Computed values

Within revTPSS, LaTiO₃ (P3m1) is found to have a magnetic moment per atom of 0.2 μB/atom. Experiment gives LaTiO3 (phase not stated) a saturation moment per atom of 0.0014 μB (polycrystal, 4.2 K, weak ferromagnet, approximate value).
WMn₂AlB₄ (Pmmm) (using the CrMn₂AlB₄ cell parameters) was studied in DFT (r2SCAN), where its magnetic moment per atom equals 0.4 μB/atom.
Within DFT (r2SCAN), MnIr₄Al₅ (P4/mmm) (using the MnCo₄Al₅ cell parameters) is found to have a magnetic moment per atom of 0.1 μB/atom.
C₁₂H₂₀CoN₂O₁₂ (C2/m) was studied in rVV10, where its magnetic moment per atom equals 0.1 μB/atom.
Within DFT (r2SCAN), FeAu₉Zn₂ (P4/mmm) is found to have a magnetic moment per atom of 0.3 μB/atom.
Within DFT (PBEsol), MnCo₃Ni₂ (Amm2) is found to have a magnetic moment per atom of 0.7 μB/atom.
Dy₂Pd₃ZnSi₄ (P4̄m2) was studied in DFT (r2SCAN), where its magnetic moment per atom equals 0.9 μB/atom.
Within r2SCAN+rVV10, Ba₂FeTaO₆ (P4/mmm) (biaxial ε_∥ = -1.6%, (001) plane) (remark: not the ground state) is found to have a magnetic moment per atom of 0.5 μB/atom.
Within mBEEF, Hf₂Fe₂Ir₄CoNi₃Ga₄ (Fmm2) is found to have a magnetic moment per atom of 0.5 μB/atom.
Within DFT (r2SCAN), Fe₆GaGe (P6̄m2) (biaxial ε_∥ = -2%, (0001) plane) is found to have a magnetic moment per atom of 1.8 μB/atom.
Within rev-vdW-DF2, YFeI (P-3m1) (on the lattice of YGaI) is found to have a magnetic moment per atom of 0.4 μB/atom.
Within mBEEF, Ti₂TaV₃C₄ (P3̄m1) (8 GPa) is found to have a magnetic moment per atom of 0.2 μB/atom.
Au₂Mn (I4/mmm) was studied in hybrid DFT (HSE06), where its magnetic moment per atom equals 1.5 μB/atom. In the lab, Au2Mn (I4/mmm) shows a saturation moment per atom of 1.16 μB (in a saturating field, field-induced ferromagnetic state, above 20 kOe).
Within r2SCAN-L, CoPt3Ni3 (Imm2) is found to have a magnetic moment per atom of 0.7 μB/atom.
CmCl₃ (P6₃/m) was studied in LDA+U+SOC, where its magnetic moment per atom equals 1.6 μB/atom.
FeCuC₅N₆O (I4mm) (biaxially strained by +1.6% in the (110) plane, cell otherwise fixed) was studied in DFT (r2SCAN), where its magnetic moment per atom equals 0.1 μB/atom.
AlB2-type CrB₂ (P6/mmm) (biaxial ε_∥ = -1.5%, (0001) plane) was studied in BEEF-vdW, where its magnetic moment per atom equals 0.4 μB/atom.
Within DFT-LDA, AmAs (R3̄m) (remark: not the ground state) is found to have a magnetic moment per atom of 0.0 μB/atom.
Within DFT (r2SCAN), RuCo₄Ni (Amm2) is found to have a magnetic moment per atom of 1.4 μB/atom.
CrHf₂NbN₄ (I4̄m2) was studied in TM, where its magnetic moment per atom equals 0.4 μB/atom.
Fe5CoAl2 (Pbam) (on the lattice of Fe5CoGa2) was studied in LAK, where its magnetic moment per atom equals 1.8 μB/atom.
Sr₃CaNi₄O₈ (Pm) was studied in hybrid DFT (HSE06), where its magnetic moment per atom equals 0.5 μB/atom.
Fe₅Co₂Ni (R3m) was studied in hybrid DFT (HSE06), where its magnetic moment per atom equals 2.5 μB/atom.
Fe₄Ni₅ (I4/mmm) was studied in DFT-LDA, where its magnetic moment per atom equals 1.5 μB/atom.